Computed values

Within r²SCAN, a neutral Sc vacancy (V_Sc) (site 1 of 4) in Y2Sc5GaN8 in C222 (32-atom cell) is found to have a mean outward NN displacement Δr around the defect of 0.232 Å and a largest displacement magnitude among host-lattice atoms of 0.267 Å.

Within GGA-PBEsol, a neutral Cu vacancy (V_Cu) in Nb6NiCu in I4/mmm (32-atom cell) is found to have a near-Fermi-level density of states (DOS, window half-width ≈ 0.4 eV) of 0.983 states/eV per atom.

Within BEEF-vdW, Nb4Pd9Pt3 in Cm is found to have a near-Fermi-level density of states (DOS, window half-width ≈ 0.4 eV) of 0.593 states/eV per atom and a mixing energy relative to NbPt3 and NbPd3 in the Pmmn structure of -24.80 meV atom⁻¹.

Within r²SCAN, the (0 0 1) surface plane of KAuI4 in P21/c (13.5 Å film) is found to have a γ_surf of 0.12 J m⁻².

Within GGA-PBEsol, a Cd-on-Al substitution (Cd_Al) in CaAl2B2O7 in R32 (1 in 8) is found to have a total magnetization of the cell of 1 μ_B and a largest local spin magnetic moment μ_spin of 0.343 μ_B.

Within r2SCAN+SOC, Ca3Sc3ZnS8 in R-3m is found to have a near-Fermi-level density of states (DOS, window half-width ≈ 0.4 eV) of 0.225 states/eV per atom.

Within GGA-PBEsol, the (0 1 0) surface plane of HfZr3S6 in C2/m (21.3 Å film) is found to have a workfunction of 4.11 eV.

The (100) surface of CsCuCoS2 in I-4m2 (5.7 Å film) was studied in MACE-MPA-0 (machine-learned potential), where its γ_surf equals 0.33 J m⁻².